Calculated properties

the aqueous cleavage of the Si-Si bond of SiF3-SiH2OH (a cluster model of silicon) by F⁻, 3 further explicit waters, etchant at 1 mol/L, associative path by r²SCAN-D4/SMD//B3LYP-D4 (remark: this method missed its lab check) => Gibbs free energy of the reactant complex relative to the separated reactants at 25 °C -0.9 kJ/mol, relative Gibbs energy of TS1 (Si-F formation, 25 °C, separated reactants taken as zero) 0.6 kJ/mol, free energy of intermediate 1 (adduct) at 25 °C with respect to the separated reactants -34.9 kJ/mol, Gibbs energy of the second transition state relative to the separated reactants (Si-O forms, Si-Si breaks and H transfer, 25 °C) 52.3 kJ/mol, relative Gibbs energy ΔG of INT2 (bond cleaved, incoming group bound to the central atom, 25 °C, separated reactants as zero) 22.0 kJ/mol, free energy of the third transition state (4 hydrogen transfers) relative to the isolated reactants at 25 °C 21.4 kJ/mol
H loss from adsorbed SiH3CH3 to give SiH2CH3* and H* on the Ni/Si termination of NiSi(111) after preadsorption of 6.9 Cl atoms nm⁻², 1.16 nm² cell by harmonic transition-state theory on optB88-vdW//rev-vdW-DF2 (remark: the same calculation in rev-vdW-DF2 missed its lab check on clean surfaces' barriers; the saddle has no imaginary mode on a rigid slab; the surface itself rearranges; any barrier to entering the layer is left out) => log10(s_r) at 300 °C, with s_r the reactive sticking coefficient without blocking by the layer -5.9
α-cristobalite SiO2(101) surface with 4.9 single silanol groups per nm², band of the antisymmetric C-H stretch of CH3 bonded to Si (6 modes per cell) at the reacting site before the step O-SiMe3* + ZrCp(NMe2)3 → O-Zr(C5H5)(NMe2)2* + SiMe3(NMe2) (earlier: SiMe3(NMe2) binds at O-H and loses NMe2 as HNMe2), 1.6 nm² cell by rev-vdW-DF2 (remark: not checked against measurements) => I_IR per cell (E ⊥ surface) 14 km/mol
SiHI2 adsorbed on Co/Si-terminated CoSi(100) precovered with 4.3 PF3 per nm², 1.17 nm² cell by RPBE//rev-vdW-DF2 (remark: the same calculation in rev-vdW-DF2 missed its lab check on clean surfaces) => formation energy (gas-phase references: HI, SiH4, H2) -0.09 eV, change in adsorption energy relative to the clean surface (positive = weaker binding) 2.39 eV
gaseous iPr-fmd, name: the neutral radical of the N,N'-diisopropylformamidinato ligand by G0W0@ωB97X-D3(BJ)//ωB97X-D3(BJ) (remark: not checked against measurements) => binding energy of the occupied level numbered 1 from the HOMO, degenerate sets counted once 9.3 eV, binding energy of the occupied level numbered 2 from the HOMO, degenerate sets counted once 9.7 eV, binding energy of the occupied level numbered 3 from the HOMO, degenerate sets counted once 10.1 eV, binding energy of the occupied level numbered 4 from the HOMO, degenerate sets counted once 10.5 eV, binding energy of the occupied level numbered 5 from the HOMO, degenerate sets counted once 11.1 eV, binding energy of the occupied level numbered 6 from the HOMO, degenerate sets counted once 11.7 eV
amorphous Ga-Zn oxide (Ga:Zn = 5:1), O atom (bonded to 2 Ga and 1 Zn; 2.77 Å from the defect) at interstitial H (charge -1; as H on metal; nearest metals Zn at 1.7 Å, Ga at 1.7 Å, Zn at 2.5 Å, Ga at 2.9 Å and Ga at 3.1 Å) by r2SCAN (remark: not checked against measurements; a learned potential made the glass; usually not the lowest form at this charge; without the cell's charged background, about 0.2 eV higher per unit of positive charge; with the core hole its sign may differ) => O 1s binding energy shift without final-state effects, relative to the O average in the defect-free film 0.20 eV, initial-state chemical shift of the O 1s XPS binding energy from the same atom's defect-free value 0.02 eV
dissociation of adsorbed SiH2Cl2 into adsorbed SiHCl2 and H on the Ni-covered, Si-terminated NiSi2(111) surface (15.6 Ni nm⁻²), 1.15 nm² cell by harmonic transition-state theory on optB88-vdW//rev-vdW-DF2 (remark: the same calculation in rev-vdW-DF2 missed its lab check on clean surfaces' barriers; an adsorbed state may be short-lived; it may split as it lands) => log10 of the forward rate coefficient in s⁻¹ at 200 °C 10.7, log10 of the forward rate coefficient in s⁻¹ at 300 °C 11.1, log10 of the forward rate coefficient in s⁻¹ at 400 °C 11.5
a-InGaZnO4 model prepared by cooling at 3 K/ps, O atom (bonded to 3 In; 3.54 Å from the defect) at an O vacancy holding one H (charge -1; as H on metal; the missing O was bonded to 1 In, 1 Ga and 2 Zn; nearest metals Zn at 1.3 Å, Ga at 1.9 Å, Zn at 1.9 Å, In at 2.6 Å and Ga at 3.2 Å) by HSE06 on r²SCAN geometries (remark: such values missed their lab check; a learned potential made the glass; it may ionize in a larger cell; metals trap two of the electrons, and in HSE06 such forms are almost never as stable as charge +1) => ¹⁷O quadrupole coupling C_Q (eQV_zz/h) 4.17 MHz
reaction Ti(CH3)(NH2)Cp2* + H* → Ti(NH2)Cp2* + CH4* on N/Ti-terminated TiN(100) by r²SCAN+rVV10//rev-vdW-DF2 (remark: this method puts whole depositions too far uphill) => reaction energy for separately adsorbed reactants and products -1.61 eV
GaN, complex of the N vacancy and a Ge-for-Ga substitution (V_{N}–Ge_{Ga}), net spin 0 μB at charge +2 and 1 μB at charge +1, in a metastable form at charge +1 by DD-r²SCAN (remark: the pair isn't bound at some charges; from an extrapolated curve; such barriers missed their lab check, and real ones can be far lower) => ΔE_b for electron capture, q = +2 (classical, from potential energy curves along the configuration coordinate) 0.06 eV
4H-SiC, complex of a Mg-for-Si substitution and a Mg-for-Si substitution (Mg_{Si}–Mg_{Si}), on the hexagonal site of Si and the quasi-cubic site of Si, net spin 3 μB at charge -1 and 2 μB at charge -2, in a metastable form at charge -2 by DD-r²SCAN (remark: the spin is unsure; the pair isn't bound at some charges) => double acceptor level (-1/-2) above E_v 1.26 eV, double acceptor level (-1/-2) below E_c 2.25 eV
aqueous Si–N bond cleavage in SiF3-NHSiF3 (Si3N4 cluster model) by H2O with the assistance of H3PO4, 3 further explicit waters, etchant at 1 mol/L, associative path by ωB97M-V/C-PCM//B3LYP-D4 (remark: this method missed its lab check) => Gibbs free energy of the reactant complex relative to the separated reactants at 25 °C 25.8 kJ/mol, free energy of intermediate 1 (adduct) at 25 °C with respect to the separated reactants 5.7 kJ/mol, free energy of the second transition state (Si–O bond formation and hydrogen transfer) with respect to the isolated reactants at 25 °C 39.1 kJ/mol, Gibbs free energy of the second intermediate (adduct) relative to the separated reactants at 25 °C 18.2 kJ/mol, free energy of the third transition state (2 hydrogen transfers) relative to the isolated reactants at 25 °C 46.3 kJ/mol, relative Gibbs energy of intermediate 3 (adduct, 25 °C, separated reactants = 0) -9.9 kJ/mol
In-Ga-Zn oxide (amorphous, 10:1:1 metal atomic ratio), O atom (bonded to 4 In; 3.53 Å from the defect) at interstitial H (charge +1; as a hydroxyl; nearest metals In at 2.5 Å, In at 2.6 Å, In at 2.6 Å, In at 2.7 Å and In at 3.2 Å) by r2SCAN (remark: such values missed their lab check; a learned potential made the glass; the sign means little, as η is near 1) => ¹⁷O quadrupole coupling C_Q (eQV_zz/h) -2.33 MHz, electric field gradient asymmetry parameter 0.99
the aqueous cleavage of the Si-N bond of Si(OSi(OH)3)(OH)2-NHSiH3 (a cluster model of nitride with silica on it) by HF with HCl, 3 further explicit waters, etchant at 1 mol/L, its parts already together, associative path by ωB97M-V/C-PCM//B3LYP-D4 (remark: this method missed its lab check; ωB97M-V's Si-N barriers are far below those from measured etch rates) => Gibbs free energy barrier at 25 °C (largest rise from the reactants or any preceding minimum) 22.7 kJ/mol, log10 of the reaction rate per bond in 1/s from the Eyring equation at 25 °C with the preassociated etchant complex at 1 M 8.8
reaction Co(iPr-dad)2(g) + 2 SiH4(g) → CoSi2(s) + 4 CH3CCH(g) + 4 HCN(g) + 10 H2(g), iPr-dad: 1,4-diisopropyl-1,4-diazabutadiene by ωB97M(2) with measured sublimation enthalpies and rev-vdW-DF2's formation energy of the solid (remark: the same calculation in ωB97M-V missed its lab check) => ΔH_rxn(298 K) 11.90 eV
N(CH3)2-precovered (3.9 nm⁻²), Si-terminated TaSi2(10-12) with adsorbed Si3H8, 1.53 nm² cell by r²SCAN+rVV10//rev-vdW-DF2 (remark: the same calculation in rev-vdW-DF2 missed its lab check on clean surfaces; an adsorbed state may be short-lived; it may split as it lands) => chemisorption or physisorption energy (negative if bound) -0.45 eV